Computed values

| Formula | System | Theory | Remark | Reverse reaction barrier with respect to separately adsorbed products [eV] | Saddle-point energy with respect to the gaseous reactant [eV] | TS energy shift, covered minus clean surface, gas-referenced [eV] |
|---|---|---|---|---|---|---|
| reaction SiH3CH3* → CH3* + SiH3* on Ru/Si-terminated CsCl-type RuSi(110) precovered with 3.1 PF3 per nm² | lateral cell area: 0.97 nm² | RPBE//rev-vdW-DF2 | the surface itself rearranges | 0.71 | 1.18 | 0.58 |